When the gas-phase dissociative ionization e⁻ + Cu(nacnac)(NCMe) → Cu(nacnac)⁺ + MeCN + 2 e⁻ (NCMe: acetonitrile, nacnac: N,N'-dimethyl-2,4-pentanediiminato) is calculated with B2GP-PLYP-D3(BJ)//ωB97X-D3(BJ) (remark: not checked against measurements; spin-contaminated), the thermochemical threshold at 0 K is 7.91 eV.
We ran r²SCAN+rVV10 on a surface N atom (bonded to H and Si, and to Si of the adsorbate; accepting an H bond from N, donating an H bond to N; level with the adsorbate-free surface's top heavy atom) beside the adsorbed product of the step N-SiH(NMe2)2* + H → N-SiH(NMe2)(NMeCH2)* + H2 (earlier: SiH(NMe2)3 binds at N-H and loses NMe2 as HNMe2) on β-Si3N4(0001) with 6.0 NH2 and 6.0 NH per nm² (coverage 0.67 per nm²) (remark: the product may have lower forms) and found that its bond length d(N-H) is 1.03 Å, its bond length d(N-Si) is 1.73 Å, its N–Si(ads) bond length is 1.70 Å, its H···A distance as acceptor A in N–H···A is 2.38 Å and its donated H-bond length (H···N) is 1.95 Å.
When tetragonal (P42/nmc) ZrO2 with Sc on 6.25% of the cation sites and H on 3.12% of the anion sites (stress-free, one quasi-random Zr30Sc2O62H2 cell) is calculated with DFT (LDA) (remark: not checked against measurements), the smallest pseudocubic lattice constant is 5.025 Å, the intermediate pseudocubic lattice parameter is 5.025 Å and the largest of the three pseudocubic cell lengths is 5.096 Å.
When a C atom (in C6H19N3OTa; bonded to 3 H and N; one of 6 alike) of the adsorbed product of the step O-Ta(NMe2)4* + H2O → O-Ta(NMe2)3(OH)* + HNMe2 (earlier: Ta(NMe2)5 binds at O-H and loses NMe2 as HNMe2) on hydroxyl-covered hexagonal La2O3(0001) bearing 10.0 OH groups per square nanometer (adsorbed at an areal density of 0.83/nm²) is calculated with HSE06 ΔSCF on r²SCAN+rVV10 geometries (remark: not checked against measurements; one of several forms of this termination; the surface is metastable, as it has a lower form; the product may have lower forms; a little less sure, as it converged slowly), the ΔE_b C 1s relative to C bonded to 3 H and N in PDMAT vapor is -1.46 eV.
We ran DFT-r2SCAN on a Ga vacancy near the interface of Al2O3 on As-terminated In0.5Ga0.5As(001) (2.4 Å into the In0.5Ga0.5As from interface 2, the lower As-terminated (001) face of In0.5Ga0.5As against Al2O3, at a site bonded to 4 As) (remark: one site in one model; the defect moves or rebonds away from this site; not converged with the cell's size; the same calculation in HSE06 missed its lab check) and found that its U_eff = E(q+1) + E(q−1) − 2E(q) at q = +2 is -1.41 eV, its U_eff = E(q+1) + E(q−1) − 2E(q) at q = +1 is 1.87 eV, its U_eff = E(q+1) + E(q−1) − 2E(q) at q = 0 is -0.49 eV, its U_eff = E(q+1) + E(q−1) − 2E(q) at q = -1 is 0.79 eV and its U_eff = E(q+1) + E(q−1) − 2E(q) at q = -2 is -0.61 eV.
When the band of the Si-O stretch of OH bonded to Si (mixed with the bend of OH bonded to Si; motion of the slab's own bonds; the lower in wavenumber of 2 such; one mode per cell) at the reacting site after the step Hf-O-H* + SiMe3(NMe2) → Hf-O-SiMe3* + HNMe2 (earlier: HfCl4 binds at O-H and loses Cl as HCl, then H2O replaces the grafted group's Cl with OH, releasing HCl (three times)) on hydroxylated α-cristobalite SiO2(101) (single silanols, 4.9 OH/nm²) (cell area 1.6 nm²) is calculated with DFT-PBEsol (remark: another conformer than in r2SCAN+rVV10; the product may have lower forms), the bond length averaged over the stretching bonds is 1.640 Å.
When a Ga atom (bonded to 4 O; 3.74 Å from the defect) at an O vacancy holding one H (charge +1; as H on metal; the missing O was bonded to 2 Ga and 1 Zn; nearest metals Ga at 2.1 Å, Zn at 2.4 Å, Ga at 2.5 Å, Ga at 2.6 Å and Zn at 3.2 Å) in amorphous Ga-Zn oxide (Ga:Zn = 2:1) is calculated with DFT-r2SCAN (remark: not checked against measurements; a learned potential made the glass; without the cell's charged background, about 0.2 eV higher per unit of positive charge; with the core hole its sign may differ), the initial-state chemical shift of the Ga 1s binding energy from its mean in the defect-free film is 0.74 eV and the defect-induced initial-state shift in the Ga 1s binding energy of the same atom is 0.29 eV.
We ran LAK on r²SCAN geometries on GaN (P63mc) with As on 1.39% of the N sites (6.1×10²⁰ cm⁻³) (periodic array of neutral dopants, at the undoped r2SCAN lattice, no spin-orbit coupling) (remark: not checked against measurements) and found that its dopant scattering strength for electrons 0.65 eV from the band edge at scattering vector 0.40 Å⁻¹, as rms matrix element times cell volume is 30 eV Å³.
We ran rev-vdW-DF2 on the dissociation of adsorbed O2 into 2 O adatoms on Ru(0001) with PF3 preadsorbed at 2.9 nm⁻² (surface cell area 1.02 nm²) (remark: this method missed its lab check on clean surfaces' barriers; the saddle is mainly another motion than the bond's breaking) and found that its reverse activation barrier from the separately adsorbed products is 3.98 eV.
We ran optB86b-vdW on r²SCAN geometries on solute Ge atoms in HfN (Fm-3m) (Δμ_i ≤ 0 and vacancy E_f ≥ 0 as the only bounds on the rich limits, no limits from other compounds) (remark: not checked against measurements) and found that its equilibrium activation energy for diffusion by the interstitial mechanism, relative to its most stable site (Hf-rich limit) is 8.92 eV and its equilibrium activation energy for diffusion by the interstitial mechanism, relative to its most stable site (N-rich limit) is 8.70 eV.
We ran DD-PBE0 on HSE06 geometries on a complex of Na incorporated on the Mg sublattice and a Mg vacancy in MgO (charge -1, spin 1, about C2v symmetry, nucleus: Mg with 6 O at 2.02 to 2.16 Å, 2.02 Å from the atom with the most spin, mean of 2 alike) and found that its ²⁵Mg quadrupolar coupling constant C_Q is 2.83 MHz and its integrated spin magnetization in the atom's Voronoi volume is -0.005 electrons.
When an interstitial vanadium atom in rhombohedral LaAlO3 (R-3c) (lowest-energy state along the hop path) is calculated with DFT-PBEsol (remark: rough, as the host's stress is far from linear; a rival form or path lies close; not checked against measurements), the relaxation volume at charge +2, Fermi level at the top of the valence band is 18.7 Å³ and the defect relaxation volume in charge state +2 at E_F = E_CBM is 16.4 Å³.
When a layer of adsorbed methylcyclopentadienyl on Ir(100) (surface cell area 1.19 nm²) is calculated with optB88-vdW//rev-vdW-DF2 (remark: not checked against measurements), the adlayer formation energy per adsorbate at 0.8/nm², with gaseous CH4 and H2 as reference states is 3.42 eV, the adlayer formation energy per adsorbate at 1.7/nm², with gaseous CH4 and H2 as reference states is 3.46 eV, the adlayer formation energy per adsorbate at 2.5/nm², with gaseous CH4 and H2 as reference states is 3.69 eV and the adlayer formation energy per adsorbate at 3.4/nm², with gaseous CH4 and H2 as reference states is 4.01 eV.
When the dissociation step *Zn(C2H5)2Cl → *Zn(C2H5)Cl + *C2H5 on the (110) facet of W is calculated with rev-vdW-DF2 (remark: the path may not begin at the reactant's pose; a reactant or product has no intact minimum; further bonds break past the saddle), the Zn-C bond length in the transition state (breaking bond) is 2.35 Å, the absolute value of the transition-state imaginary frequency, frozen slab is 23 cm-1, the net Bader charge on the adsorbate in the activated complex is -0.49 e and the zero-point energy contribution to the forward activation barrier is 0.00 eV.
We ran DFT-r2SCAN on an Al interstitial in alpha-Al2O3 (R-3c) (overall spin moment 1 μB when the defect charge is 0, 0 μB when it is -1, metastable arrangement when it is 0) (remark: this method missed its lab check) and found that its acceptor ionization energy (0/-1) is 6.43 eV and its (0/-1) thermodynamic transition level below the conduction band edge is 0.72 eV.
We ran HISS on interstitial O near the SiO2/(001) Si interface compressed biaxially by 1.5% (amorphous SiO2 layer, 1.8 Å away from interface 1, bonded to 2 silicon atom(s) when the charge is -1 and 2 when it is -2) (remark: one site in one model; shallow levels aren't counted; its rebonding leaves an atom further out short of a bond; the defect moves or rebonds away from this site; a lower state of another sort isn't counted) and found that its stable defect charge state q from VBM to CBM of Si is -1 e.